crystal & space group & system & theory & remark & result \\
\hline
the reaction Ru(PF3)4* → Ru(PF3)3* + PF3* on Ru/Si-terminated CsCl-type RuSi(110) & - & - & RPBE//rev-vdW-DF2 & this method puts whole depositions too far uphill & reaction energy (each species adsorbed separately) -2.06 eV \\
reactant complex (RC) of Al(CH3)3(g) + SiF(OH)(OSiH3)2(g) → Al(OSiF(OSiH3)2)(CH3)2(g) + CH4(g) & - & singlet; second reactant: a molecular model of a silanol beside a fluoride; surface modeled: silica & ωB97X-D3(BJ) & - & H-C distance (bond that the reaction forms) 2.78 Å; H-C Mayer bond order (bond that the reaction forms) 0.00 \\
AlN & #186 & 1/3[1-100](0001) slip, glide-set plane, n-type with a carrier density of 2×10²⁰ cm^-3 & PBEsol on r2SCAN geometries & not checked against measurements & unstable stacking fault energy (relaxed only along the normal) 2325 mJ/m²; fault energy after the whole slip (relaxed only along the normal) 157 mJ/m² \\
gas-phase dissociation S(OMe)2 → S(OMe) + OCH3 & - & - & r2SCAN-D4//ωB97X-D3(BJ) & not checked against measurements & bond dissociation energy at 0 K 2.50 eV \\
Cl-decorated asymmetric Σ75 (3 -4 0)/(2 -11 10) grain boundary (52.2°) in bcc Mo & - & lowest configuration found in the search, areal density 5.37 solute atoms/nm² & r²SCAN & the solute changed the boundary's structure; a lower structure may exist & shortest Cl-Mo distance 2.38 Å; mean Bader charge of the Cl solute atoms -0.65 e; mean Voronoi volume of the Cl solute atoms 21.9 Å³ \\
Si2Cl6 adsorbate on a hydroxylated monoclinic HfO2(-111) surface with terminal and bridging OH coverages of 2.3 and 2.3 per nm², respectively & - & coverage 0.76 per nm², reacted: split into Si2Cl5 (on Hf and O) and Cl (on Hf), 1 Si-Cl bond opened & rev-vdW-DF2//r2SCAN+rVV10 & not checked against measurements; other products may be lower & reactive adsorption energy from the gas (negative if exothermic) -2.38 eV \\
gas-phase dissociative electron attachment e⁻ + CrO2HEt → CrO2Et⁻ (rearranged) + H & - & - & CCSD(T)//ωB97X-D3(BJ) & not checked against measurements; some of this molecule's thresholds have a large triples correction & thermochemical threshold energy at 0 K 0.32 eV \\
TiSi2 & #70 & V_Ti–He complex, helium with 10 Si and 4 Ti in its coordination shell & r²SCAN & - & vibrational energy ħω of He in the fixed host (lowest of three modes) 57 meV; vibrational energy ħω of He in the fixed host (middle of three modes) 67 meV; vibrational energy ħω of He in the fixed host (highest of three modes) 76 meV \\
fragmentation of an isolated B(NH2)3 molecule into B(NH2)2⁻ and NH2 upon electron attachment & - & - & r2SCAN-D4//ωB97X-D3(BJ) & not checked against measurements & thermochemical threshold energy at 0 K 5.14 eV \\
low-density amorphous InGaZnO4 (5.24 g/cm³) & - & O atom (neighbours Ga at 1.87 Å (which has 5 O), Zn at 1.96 Å (4 O), In at 2.10 Å (5 O)), pristine, quenched model 4 & LAK ΔSCF on r2SCAN geometries & not checked against measurements; a learned potential made the glass & core-level O 1s binding-energy shift (relative to its element's mean in the defect-free film) -0.47 eV \\
amorphous In-Ga-Zn-O (In:Ga:Zn = 1:2:1) & - & Zn atom (bonded to 4 O at 1.91 to 2.10 Å), pristine, quenched model 4 & r2SCAN with semicore states & such values missed their lab check; a learned potential made the glass & quadrupole coupling C_Q of ⁶⁷Zn -27.5 MHz \\
Co(CO)* → Co* + CO* on the Co/Si-terminated CoSi(100) surface & - & - & RPBE//rev-vdW-DF2 & no saddle, as the path falls straight to the products & energy of the proposed path's top above the adsorbed reactant 0.46 eV \\
aqueous cleavage of the Si-O bond of Si(OCH3)2(CH2OC(O)(C(CH3)(=CH2)))-OCH3 by acid hydrolysis with H3O⁺ & - & associative pathway, 3 additional explicit waters, etchant concentration 1 mol/L & ωB97M-V/SMD//B3LYP-D4 & this method missed its lab check; probably too high, as the hydronium must stay beside the bond & Gibbs energy of the reactant complex relative to the separated reactants (25 °C) 14.9 kJ/mol; Gibbs energy of the first transition state relative to the separated reactants (Si-O forms and H transfer, 25 °C) 63.3 kJ/mol; Gibbs energy of the first intermediate relative to the separated reactants (adduct, 25 °C) 51.0 kJ/mol; Gibbs energy of the second intermediate relative to the separated reactants (adduct, 25 °C) 50.2 kJ/mol; Gibbs energy of the second transition state relative to the separated reactants (Si-O breaks and H transfer, 25 °C) 61.9 kJ/mol; Gibbs energy of the product complex relative to the separated reactants (25 °C) 12.4 kJ/mol \\
NH2 on acac-precovered Ir(111) (3.1 acac/nm²) & - & 1.61 nm² cell, acac: acetylacetonate & rev-vdW-DF2 & this method missed its lab check on clean surfaces; the layer rearranges into a lower form than its reference; the layer has a lower arrangement that the search missed; the search may have missed a lower arrangement of the layer & formation energy (against NH3(g) and H2(g)) 0.27 eV \\
P-doped silica glass (PSG, atomic P/Si = 1/8, Si32P4O74 supercell) & - & one CH4 molecule, static, min.-energy site, 1 cell, d(center–nearest atom) = 3.19 Å in pristine glass, min. contact d(H···O) = 2.63 Å & r2SCAN+rVV10 & the glass is a bond-switching model & harmonic wavenumber of the guest with the glass held still (7th highest mode) 1310 cm-1; harmonic wavenumber of the guest with the glass held still (8th highest mode) 1310 cm-1; harmonic wavenumber of the guest with the glass held still (9th highest mode) 1300 cm-1; harmonic wavenumber of the guest with the glass held still (10th highest mode) 200 cm-1; harmonic wavenumber of the guest with the glass held still (11th highest mode) 150 cm-1; harmonic wavenumber of the guest with the glass held still (12th highest mode) 110 cm-1 \\
Si(001)-2×1 with H background coverage around the reaction site and one Sn atom just beneath that site & - & reaction SiH2Cl2(g) → SiH2Cl* + Cl* (dissociative adsorption) at the two atoms of one dimer (bare Si and bare Si), 2.36 nm² slab cell & transition-state theory on HSE06-D3(BJ)//r2SCAN+rVV10 & r2SCAN+rVV10 missed its lab check on barriers & log10 of the rate of crossing the barrier in s⁻¹ (from the gas at 1 Torr, per free site, 400 °C) 4.5; log10 of the rate of crossing the barrier in s⁻¹ (from the gas at 1 Torr, per free site, 600 °C) 3.8; log10 of the rate of crossing the barrier in s⁻¹ (from the gas at 1 Torr, per free site, 800 °C) 3.4; log10 of the rate of crossing the barrier in s⁻¹ (from the gas at 1 Torr, per free site, 1000 °C) 3.2 \\